Computed values

| Crystal | Symmetry | System | Method | Remark | Result |
|---|---|---|---|---|---|
| indium monotelluride | R3m | (0001)-plane biaxial strain: -4.5% | PET-MAD-S 1.6+D3(BJ) (machine-learned potential) | - | ΔE vs. the undeformed cell 33.66 meV atom⁻¹; average in-plane normal stress (+ tensile, − compressive) -3.630 GPa |
| ordered Sn1.5Si1.5Pb | P3m1 | (10-10)-plane biaxial strain: +0.5% | PBEsol+D3(BJ) | - | ΔE vs. the undeformed cell 0.498 meV atom⁻¹; average in-plane normal stress (+ tensile, − compressive) 0.532 GPa |
| Ba3SrNb2O9 | P-3m1 | ε_biax = +2.4% in the (0001) plane, all other strains zero | LDA | - | ΔE vs. the undeformed cell 15.58 meV atom⁻¹; average in-plane normal stress (+ tensile, − compressive) 6.541 GPa |
| Pb7Sn3 | C2/m | (001)-plane biaxial strain: -2% | HSE06 | doubtful | ΔE vs. the undeformed cell 5.010 meV atom⁻¹ |
| CdHg5S2Se4 | P1 | (001)-plane biaxial strain: +1% | PBEsol | - | ΔE vs. the undeformed cell 1.260 meV atom⁻¹; average in-plane normal stress (+ tensile, − compressive) 0.744 GPa |
| cubic boron phosphide | - | ε_biax = -3% in the (110) plane, all other strains zero | PET-OMat-S (machine-learned potential) | - | ΔE vs. the undeformed cell 28.45 meV atom⁻¹; average in-plane normal stress (+ tensile, − compressive) -13.81 GPa |
| NaMgBN2 | I-4m2 | -1.5% uniaxial strain along [001] | r2SCAN | - | ΔE vs. the undeformed cell 0.819 meV atom⁻¹; uniaxial stress (tension positive) -1.141 GPa |
| HfZr2Co3Zn3In3 | Imm2 | (001)-plane biaxial strain: +1.5% | vdW-DF-cx | - | ΔE vs. the undeformed cell 2.171 meV atom⁻¹; average in-plane normal stress (+ tensile, − compressive) 1.551 GPa |
| GaBP2 | R3m | +1% biaxial strain in the (0001) plane | r2SCAN | - | ΔE vs. the undeformed cell 2.436 meV atom⁻¹; average in-plane normal stress (+ tensile, − compressive) 2.475 GPa |
| Zr3N4 | R-3m | -0.8% biaxial strain in the (0001) plane | PBEsol | - | ΔE vs. the undeformed cell 2.280 meV atom⁻¹; average in-plane normal stress (+ tensile, − compressive) -3.758 GPa |
| chalcopyrite zinc germanium nitride | - | (001)-plane biaxial strain: +1% | r2SCAN | - | ΔE vs. the undeformed cell 1.596 meV atom⁻¹; average in-plane normal stress (+ tensile, − compressive) 2.317 GPa |
| cadmium cyanamide | R-3m | [11-20] axis strained by +1.5%, remaining dimensions unchanged | optB86b-vdW | - | ΔE vs. the undeformed cell 0.727 meV atom⁻¹; uniaxial stress (tension positive) 1.672 GPa |